Computed values

trigonal TaTiCAs [P-3m1, No. 164] by r²SCAN -> absorptive part of the interband relative permittivity at 3 eV 15, absorptive part of the interband relative permittivity at 5 eV 11
La4S3 [R-3m] by r2SCAN+rVV10 -> absorptive part of the interband relative permittivity at 0.5 eV 65, absorptive part of the interband relative permittivity at 0.75 eV 45, absorptive part of the interband relative permittivity at 1 eV 30, absorptive part of the interband relative permittivity at 1.25 eV 18, absorptive part of the interband relative permittivity at 1.5 eV 8.0, absorptive part of the interband relative permittivity at 2 eV 4.3
orthorhombic Sr4TlSn3 intermetallic [Pmm2, No. 25] by r²SCAN -> absorptive part of the interband relative permittivity at 0.5 eV 7.6, absorptive part of the interband relative permittivity at 0.75 eV 9.1, absorptive part of the interband relative permittivity at 1 eV 7.4, absorptive part of the interband relative permittivity at 1.25 eV 8.8, absorptive part of the interband relative permittivity at 1.5 eV 10, absorptive part of the interband relative permittivity at 2 eV 16
hexagonal cesium zinc fluoride CsZn3F9 [P6/mmm, No. 191] by r²SCAN -> absorptive part of the interband relative permittivity at 3 eV 0.05, absorptive part of the interband relative permittivity at 5 eV 0.04